DFT results

At the HSE06 on r2SCAN geometries level, an O atom (bonded to 1 Ga and 2 Zn; 3.41 Å from the defect) at an O vacancy (charge +2; the missing O was bonded to 1 Ga and 3 Zn; nearest metals Ga at 2.1 Å, Zn at 2.3 Å, Zn at 2.4 Å, Zn at 2.5 Å and Zn at 3.2 Å) in amorphous Ga-Zn-O with Ga:Zn = 1:2 (remark: such values missed their lab check; a learned potential made the glass) shows a quadrupole coupling C_Q of ¹⁷O of 4.84 MHz.
At the r2SCAN with semicore states level, an O atom (bonded to 3 Ga at 1.83 to 2.01 Å) in amorphous In-Ga-O with In:Ga = 1:5 (defect-free, quenched sample 3) (remark: such values missed their lab check; a learned potential made the glass) shows a quadrupole coupling C_Q of ¹⁷O of 5.23 MHz.
At the LAK on r2SCAN geometries level, an O atom (bonded to 1 In and 2 Ga at 1.83 to 2.12 Å) in amorphous multicomponent oxide with In, Ga and Zn cations in a mole ratio of 2:3:1 (defect-free, quenched sample 3) (remark: such values missed their lab check; a learned potential made the glass) shows a quadrupole coupling C_Q of ¹⁷O of 5.29 MHz.
At the HSE06 on r2SCAN geometries level, an O atom (bonded to 2 In and 2 Ga; to 1 In and 2 Ga without the defect; 3.65 Å from the defect) at an O vacancy holding two H (charge +2; as one H on metal and a hydroxyl; the missing O was bonded to 2 In and 2 Zn; nearest metals In at 1.9 Å, Zn at 2.1 Å, Zn at 2.2 Å, In at 2.6 Å and Zn at 3.7 Å) in amorphous multicomponent oxide with In, Ga and Zn cations in a mole ratio of 5:1:3 (remark: such values missed their lab check; a learned potential made the glass) shows a quadrupole coupling C_Q of ¹⁷O of 4.62 MHz.
At the r2SCAN with semicore states level, an O atom (bonded to 1 In and 2 Ga at 1.85 to 2.11 Å) (the lower in coupling of 2 such) in amorphous In-Ga-Zn oxide (In:Ga:Zn = 1:4:1) (defect-free, quenched sample 7) (remark: such values missed their lab check; a learned potential made the glass) shows a quadrupole coupling C_Q of ¹⁷O of 5.16 MHz.
At the r2SCAN meta-GGA level, an O atom (of a hydroxyl; neighbours Ga at 1.96 Å (which has 5 O), Ga at 2.05 Å (6 O), Ga at 2.14 Å (5 O); H at 0.992 Å; 0.99 Å from the defect) at interstitial H (charge +1; as a hydroxyl; nearest metals Ga at 2.4 Å, Ga at 2.4 Å, Ga at 2.5 Å, Ga at 2.5 Å and Ga at 2.6 Å) in am-Ga₂O₃ (remark: such values missed their lab check; a learned potential made the glass) shows a quadrupole coupling C_Q of ¹⁷O of -4.23 MHz and a field-gradient asymmetry η of 0.55.
At the LAK on r2SCAN geometries level, an O atom (bonded to 4 Ga; 2.91 Å from the defect) at an O vacancy holding one H (charge +1; as H on metal; the missing O was bonded to 3 Ga; nearest metals Ga at 1.7 Å, Ga at 2.7 Å, Ga at 2.8 Å, Ga at 3.1 Å and Ga at 3.4 Å) in amorphous Ga-Zn oxide (Ga:Zn = 5:1) (remark: such values missed their lab check; a learned potential made the glass) shows a quadrupole coupling C_Q of ¹⁷O of 2.93 MHz.
According to r2SCAN meta-GGA, an O atom (bonded to 2 Ga and 1 Zn; 3.08 Å from the defect) at an O vacancy (charge +2; the missing O was bonded to 3 Ga; nearest metals Ga at 2.0 Å, Ga at 2.5 Å, Ga at 3.1 Å, Ga at 3.5 Å and Ga at 3.5 Å) in amorphous Ga-Zn oxide (Ga:Zn = 2:1) (remark: such values missed their lab check; a learned potential made the glass) has a quadrupole coupling C_Q of ¹⁷O of 6.03 MHz and a field-gradient asymmetry η of 0.29.
At the r2SCAN meta-GGA level, an O atom (bonded to 4 In; 2.95 Å from the defect) at an O vacancy (charge +2; the missing O was bonded to 2 In and 2 Zn; nearest metals Zn at 1.7 Å, In at 2.2 Å, In at 2.3 Å, Zn at 2.9 Å and Zn at 3.2 Å) in amorphous In-Zn-O with In:Zn = 1:2 (remark: such values missed their lab check; a learned potential made the glass) shows a quadrupole coupling C_Q of ¹⁷O of 1.71 MHz and a field-gradient asymmetry η of 0.68.
At the LAK on r2SCAN geometries level, an O atom (bonded to 2 Ga and 2 Zn; 3.16 Å from the defect) at an O vacancy holding one H (charge +1; as H on metal; the missing O was bonded to 1 Ga and 3 Zn; nearest metals Zn at 1.9 Å, Zn at 1.9 Å, Ga at 2.4 Å, Zn at 3.0 Å and Ga at 3.4 Å) in amorphous multicomponent oxide with In, Ga and Zn cations in a mole ratio of 1:3:2 (remark: such values missed their lab check; a learned potential made the glass) shows a quadrupole coupling C_Q of ¹⁷O of -2.50 MHz.
At the r2SCAN meta-GGA level, an O atom (bonded to 2 In and 2 Zn; 2.67 Å from the defect) at an O vacancy holding two H (charge +2; as one H on metal and a hydroxyl; the missing O was bonded to 2 In and 1 Zn; nearest metals In at 1.8 Å, Zn at 2.5 Å, Zn at 2.7 Å, In at 2.8 Å and Zn at 3.2 Å) in amorphous In-Ga-Zn oxide (In:Ga:Zn = 2:1:2) (remark: such values missed their lab check; a learned potential made the glass; the structure isn't a minimum in HSE06; includes a lasting rearrangement of the glass) shows a quadrupole coupling C_Q of ¹⁷O of 2.51 MHz and a field-gradient asymmetry η of 0.49.
According to r2SCAN meta-GGA, an O atom (bonded to 2 In and 2 Ga; 2.96 Å from the defect) at interstitial H (charge -1; as H on metal; nearest metals In at 1.8 Å, In at 2.2 Å, In at 2.5 Å, Ga at 3.0 Å and Ga at 3.2 Å) in amorphous In-Ga-O with In:Ga = 1:1 (remark: such values missed their lab check; a learned potential made the glass; usually not the lowest form at this charge) has a quadrupole coupling C_Q of ¹⁷O of 2.93 MHz and a field-gradient asymmetry η of 0.15.